Simulation summary

Crystal; Symmetry; Method; Elastic tensor component C11 [GPa]; Elastic tensor component C12 [GPa]; Elastic tensor component C44 [GPa]
MgRh2Ga; Fm-3m, #225; DFT-r2SCAN; 286; 119; 99.4